Simulation summary

* monoclinic InSnSb (Cm): r2SCAN+rVV10 hyperbolic window width 0.00 eV, mean imaginary dielectric constant ε₂ due to interband transitions at wavelengths of 800 to 2500 nm 71
* Ti4Ru5Ga (P4/mmm): DFT (r2SCAN) mean net atomic charge of Ti from Bader analysis 1.46 e, mean net atomic charge of Ru from Bader analysis -1.25 e, mean net atomic charge of Ga from Bader analysis 0.41 e
* cubic Pd2ZnIn (Fm-3m): DFT (r2SCAN) CIELAB lightness 80, CIELAB red-green coordinate a* 12, b* (CIELAB color) 27, C* value in CIELAB color space 30
* monoclinic NaV5S8 (Cm): hybrid DFT (HSE06) calculated VBM–CBM gap 1.3 eV
* tetragonal CaIn4Ga2 (P4/nbm): DFT (r2SCAN) real permittivity ε′ at 633 nm -3.8, imaginary part of the relative permittivity at 633 nm 38
* trigonal Sr3Ga2ZrO8 (P-3m1): DFT (r2SCAN) O 2p orbital occupancy per atom 5.1, DOS-weighted average of E − E_VBM over occupied O 2p states -1.92 eV
* tetragonal CaAu2GaSn (P4/nmm): DFT (r2SCAN) real permittivity ε′ at 633 nm -9.3, imaginary part of the relative permittivity at 633 nm 15
* monoclinic CaIrO4 (P21): DFT (r2SCAN) average atomic basin volume of calcium from Bader analysis 11.8 Å3, average atomic basin volume of iridium from Bader analysis 10.7 Å3, average atomic basin volume of oxygen from Bader analysis 12.7 Å3
* orthorhombic TlCuInF6 (Imma): r2SCAN+U EFG tensor eigenvalue Vzz for In -5.57 ×10²¹ V/m², indium electric field gradient (EFG) asymmetry parameter 0.68, absolute value of the nuclear quadrupole coupling constant of indium 104 MHz, highest NQR transition frequency for In 16.7 MHz
* hexagonal V4GaC2P (P-6m2): DFT (r2SCAN) V 3d orbital occupancy per atom 3.9, occupied V 3d band center relative to the Fermi level -2.94 eV, Ga 4s orbital occupancy per atom 1.2, occupied Ga 4s band center relative to the Fermi level -6.60 eV, Ga 4p orbital occupancy per atom 2.3, occupied Ga 4p band center relative to the Fermi level -3.40 eV
* triclinic YCuSe2 (P1): DFT (r2SCAN) CBM effective mass 0.60 m0
* triclinic C10H12Cl2N4O2Zn (P-1): r2SCAN+rVV10 average atomic basin volume of zinc from Bader analysis 11.6 Å3, average atomic basin volume of carbon from Bader analysis 9.4 Å3, average atomic basin volume of oxygen from Bader analysis 15.1 Å3, average atomic basin volume of nitrogen from Bader analysis 15.1 Å3, average atomic basin volume of hydrogen from Bader analysis 5.2 Å3, average atomic basin volume of chlorine from Bader analysis 31.8 Å3
* K2Ag2NpS4 (C2/m): r2SCAN shifted to the HSE06 gap calculated energy difference ΔE (absorption onset minus band gap) 0.23 eV, direct-transition absorption onset at α = 10 × 10⁴ cm⁻¹ 2.67 eV, coefficient of direct absorption for 589 nm light 1.4 per μm, theoretical maximum power conversion efficiency of a 0.5 μm thick solar cell from direct absorption 18.6 %
* monoclinic C4H14Al2N2O10P2 (P21/c): r2SCAN+rVV10 conduction-band effective mass at 5° from the c axis 0.60 m0, electron effective mass along [010] 0.70 m0, me* (5° from a*) 1.0 m0
* Rb2MnF5 (P4/mmm): r2SCAN+U mean net atomic charge of Rb from Bader analysis 0.92 e, mean net atomic charge of Mn from Bader analysis 2.01 e, mean net atomic charge of F from Bader analysis -0.77 e
* RbNiCl3 (P63/mmc): r2SCAN+U B0 20 GPa
* orthorhombic MgIrGe2 (Cmcm): DFT (r2SCAN) cell volume per atom 17 Å³ per atom
* tetragonal Sc2MnRh5B2 (P4/mbm): DFT (r2SCAN) wavelength of the reflectance dip 430 nm, R at the reflectance dip 43 %
* Ca5AgAu4 (P4/mmm): DFT (r2SCAN) spectral reflectance R(λ) at 450 nm 46 %, spectral reflectance R(λ) at 550 nm 50 %, spectral reflectance R(λ) at 633 nm 56 %, spectral reflectance R(λ) at 650 nm 58 %
* monoclinic Fr2LiF3 (C2/m): DFT (r2SCAN) cell volume per atom 22 Å³ per atom
* monoclinic AgBi2F8 (C2/m): DFT (r2SCAN) hole effective mass along a direction 11° from [101] 2.3 m0, b-axis hole effective mass 4.0 m0, hole effective mass along a direction 15° from [10−1] 12 m0
* C4H5O4NS (P-1): r2SCAN+rVV10 CBM effective mass 3.60 m0
* tetragonal CaNi4Ga4 (P42/nmc): DFT (r2SCAN) ε2^inter(0.5 eV) 59, ε2^inter(0.75 eV) 39, ε2^inter(1 eV) 32, ε2^inter(1.25 eV) 25, ε2^inter(1.5 eV) 20, ε2^inter(2 eV) 13
* orthorhombic Ba4PtCu3 (Pmm2): DFT (r2SCAN) ε2^inter(3 eV) 8.4, ε2^inter(5 eV) 3.3
* trigonal Y3Pt9GaB2 (P-3m1): DFT (r2SCAN) spectral reflectance R(λ) at 450 nm 50 %, spectral reflectance R(λ) at 550 nm 57 %, spectral reflectance R(λ) at 633 nm 57 %, spectral reflectance R(λ) at 650 nm 56 %
* C2H6O2N4 (P21/c): r2SCAN+rVV10 distance to the convex hull 222 meV atom⁻¹, E_coh 4.24 eV per atom, crystallographic density Dx 1.80 g/cc
* Ac2ReO5 (I4/m): DFT (r2SCAN) ΔE(VB1–VB2) 0.00 eV
* monoclinic RbTlGeS3 (C2/m): r2SCAN+rVV10 CBM effective mass 1.10 m0
* monoclinic Ni3PtTe8 (C2/m): r2SCAN+rVV10 ε2^inter(3 eV) 8.8, ε2^inter(5 eV) 5.7
* monoclinic PNH3F5 (P21/c): r2SCAN+rVV10 formation energy from the elements -2.0 eV per atom
* tetragonal CoPd9Pt2 (P4/mmm): DFT (r2SCAN) density of states at the Fermi level 1.06 per eV per atom
* monoclinic C16H14S4 (P21/c): r2SCAN+rVV10 density of states effective mass for electrons 3.2 m0, effective conduction band density of states (300 K) 1.4e+20 per cm³, energy separation between the two lowest conduction bands 0.00 eV, mh 5.6 m0, hole density-of-states effective mass 5.3 m0, hole effective density of states (Nv) at 300 K 3.1e+20 per cm³